Simulation summary

TASK gives a near-interface Si vacancy at SiO2 on Si(001) (model 3) (site bonded to 2 O + 2 Si, 0.6 Å into Si from interface 2) (remark: one site in one model; a metastable level in HSE06; includes a wider rearrangement of the stack; not converged with the cell's size; the same calculation in HSE06 missed its lab check) a -1/-2 CTL with respect to the VBM of Si of 0.88 eV.

r2SCAN meta-GGA predicts that interstitial H near the interface of HfO2/SiO2 on Si(110) (2.7 Å into the amorphous SiO2 from interface 4, the lower (110) face of Si against SiO2, bonded to 1 O at charge +1, bonded to 1 H at charge -1) (remark: one site in one model; a metastable level in HSE06; the defect moves or rebonds away from this site; the same calculation in HSE06 missed its lab check) has a 0/-1 CTL with respect to the VBM of Si of 0.58 eV.